{"compound": "CH₃CH₂CHCH₂* → CH₃CHCHCH₂* + H* on Ru(0001)", "method": "harmonic transition-state theory on RPBE//rev-vdW-DF2", "log10(k_f/s⁻¹) at 200 °C": 9.1, "log10(k_f/s⁻¹) at 300 °C": 9.9, "log10(k_f/s⁻¹) at 400 °C": 10.4, "log10 of the reverse rate constant in s⁻¹ at 300 °C, per site at unit coverages": 7.0, "log10 of the reactive sticking coefficient at 300 °C": -5.3}
{"compound": "m-HfO₂", "system": "Mo interstitial defect (Moᵢ), spin magnetic moments of 1 and 2 μB in charge states +3 and +2, respectively, metastable in charge state +2", "method": "DD-r²SCAN", "remark": "a lower electronic state was found; the host also self-traps holes; such values missed their lab check", "vertical luminescence energy for valence-band hole capture, initial defect charge +2 [eV]": 2.10, "E_abs for hole photoemission to the valence band from q = +3 (vertical) [eV]": 5.00}
{"compound": "the gas-phase protolysis Ir(MeCp)(chd) + HI → Ir(chd)I + MeCpH", "system": "MeCpH: 1-methylcyclopentadiene, chd: 1,3-cyclohexadiene", "method": "ωB97M-V//ωB97X-D3(BJ)", "remark": "this method missed its lab check on activation energies; the saddle lies below the separated products", "activation enthalpy ΔH‡ at 298 K for the singlet pathway from isolated reactants [kJ/mol]": 83.3}
{"compound": "tetragonal (P42/nmc) Hf0.5Zr0.5O2 with Al on 6.25% of the cation sites and compensating vacancies on 1.56% of the O sites", "system": "clamped to the polar phase's (111) plane at -3% biaxial strain, in its own lowest orientation, one quasi-random Hf15Zr15Al2O63 cell", "method": "PBEsol", "remark": "the same calculation in r2SCAN+rVV10 missed its lab check; the tetragonal cell is distorted, and is tetragonal only on average; functionals disagree widely", "ε_r^S (static, mean)": 25.7, "zero-frequency out-of-plane permittivity, strain-clamped, with the fourfold axis roughly 55° from the film normal": 22.7, "lowest principal static κ at fixed strain": 17.7, "intermediate principal clamped static permittivity ε^S": 27.4, "largest principal static relative permittivity ε^S": 32.1}
{"compound": "gaseous BEtCl2", "system": "name: dichloro(ethyl)borane", "method": "ωB97M-V//ωB97X-D3(BJ)", "remark": "not checked against measurements; the ion is at best metastable", "adiabatic electron affinity (AEA) [eV]": -0.04, "anion VDE [eV]": 1.06}
{"compound": "intermediate of the gas-phase silylation Ru(MeCp)2 + SiH4 → Ru(MeCp)(SiH3) + MeCpH", "system": "singlet, whose only reacting bonds are the old Ru-C and the new Ru-Si; MeCpH: 1-methylcyclopentadiene", "method": "r²SCAN-D4//ωB97X-D3(BJ)", "remark": "not checked against measurements", "H_rel (298 K, separated reactants as zero) [kJ/mol]": 83.3}
{"compound": "gas-phase reaction AlH(N(CH3)2)2 → AlH(N(CH3)2)(CH3N) + CH3", "method": "RPBE//PBE0-D3(BJ)", "remark": "not checked against measurements", "reaction enthalpy Δ_rH at T = 298 K [kJ/mol]": 312.8}
{"compound": "amorphous indium gallium zinc oxide with an atomic ratio of In:Ga:Zn = 4:2:3", "system": "O atom (bonded to 3 In and 1 Zn; 2.97 Å from the defect) at an O vacancy holding one H (charge -1; as H on metal; the missing O was bonded to 1 In, 1 Ga and 1 Zn; nearest metals Ga at 1.4 Å, In at 1.8 Å, Zn at 2.2 Å, In at 3.2 Å and Zn at 3.3 Å)", "method": "r2SCAN", "remark": "not checked against measurements; a learned potential made the glass; it may ionize in a larger cell; metals trap two of the electrons, and in HSE06 such forms are almost never as stable as charge +1; without the cell's charged background, about 0.2 eV higher per unit of positive charge; with the core hole its sign may differ", "initial-state O 1s core-level binding energy shift relative to the O average in the defect-free film [eV]": 0.15, "O 1s binding energy shift without final-state effects, relative to the same atom in the absence of the defect [eV]": -0.18}